cubic Mo (space group #229), substitutional-interstitial Mn-N pair (Mn on the Mo site), supercell with 108 lattice sites by PBEsol on rescaled r2SCAN geometries (remark: not checked against measurements; the functionals find different magnetic states; the interaction reaches far, so further shells and periodic images may matter; only an order of magnitude, with no vibrational entropy) → log₁₀ K$_{pair}$ at 100 °C (dilute-limit equilibrium ratio of pair concentration to the product of isolated-solute concentrations, all per host atom) 13.5, log₁₀ K$_{pair}$ at 400 °C (dilute-limit equilibrium ratio of pair concentration to the product of isolated-solute concentrations, all per host atom) 7.6
NiSi (space group Pnma), As-C pair (As on Si's site and C off-centre on a vacant Ni site), MnP type structure, 96-site supercell by RPBE on rescaled r2SCAN geometries (remark: not checked against measurements; may include binding to the vacancy beside C; the interaction reaches far, so further shells and periodic images may matter; only an order of magnitude, with no vibrational entropy) → log₁₀ K$_{pair}$ at 100 °C (dilute-limit equilibrium ratio of pair concentration to the product of isolated-solute concentrations, all per host atom) 3.8, log₁₀ K$_{pair}$ at 400 °C (dilute-limit equilibrium ratio of pair concentration to the product of isolated-solute concentrations, all per host atom) 2.4
cubic Rh (space group #225), substitutional-interstitial Al-N pair (Al on the Rh site), supercell with 108 lattice sites by PBEsol on rescaled r2SCAN geometries (remark: not checked against measurements; only an order of magnitude, with no vibrational entropy) → log₁₀ K$_{pair}$ at 100 °C (dilute-limit equilibrium ratio of pair concentration to the product of isolated-solute concentrations, all per host atom) 2.8, log₁₀ K$_{pair}$ at 400 °C (dilute-limit equilibrium ratio of pair concentration to the product of isolated-solute concentrations, all per host atom) 2.2
hexagonal Ru (space group #194), substitutional Ti-S pair (both on Ru sites), supercell with 96 lattice sites by PBEsol on rescaled r2SCAN geometries (remark: not checked against measurements; only an order of magnitude, with no vibrational entropy) → log₁₀ K$_{pair}$ at 100 °C (dilute-limit equilibrium ratio of pair concentration to the product of isolated-solute concentrations, all per host atom) 4.9, log₁₀ K$_{pair}$ at 400 °C (dilute-limit equilibrium ratio of pair concentration to the product of isolated-solute concentrations, all per host atom) 3.1